Calculated properties

crystal & symmetry & functional & mean atomic volume [A^3/atom] \\
\hline
orthorhombic Sc$_6$SbSe$_4$ & #63 & DFT-r2SCAN & 21 \\
monoclinic CuCsSiS$_3$ & #12 & r²SCAN+rVV10 & 27 \\